First-principles data

Formula  Space group  System  Functional  Result
GeAsSe  Pnna  S on Se's site  r2SCAN+rVV10  Bader charge of the S atom in charge state 0 -0.75 e
tetragonal PbTiO$_3$  -  substitutional S impurity at the O site, Wyckoff 1b site, 1-fold coordinated by Ti, mean neighbour distance 1.76 Å  r²SCAN  Bader charge of the S atom in charge state +6 1.87 e; Bader charge of the S atom in charge state 0 -1.06 e
rhombohedral YOF  -  substitutional S impurity at the O site  r²SCAN  Bader charge of the S atom in charge state +6 2.63 e; Bader charge of the S atom in charge state +4 1.07 e; Bader charge of the S atom in charge state +2 -0.18 e; Bader charge of the S atom in charge state 0 -1.27 e; Bader charge of the S atom in charge state -1 -1.29 e; Bader charge of the S atom in charge state -2 -1.31 e
hexagonal La2O3  P-3m1  S on O's site, on the 1a site with 6 La + 6 O neighbours at a mean 2.94 Å  r²SCAN  Bader charge of the S atom in charge state 0 -1.31 e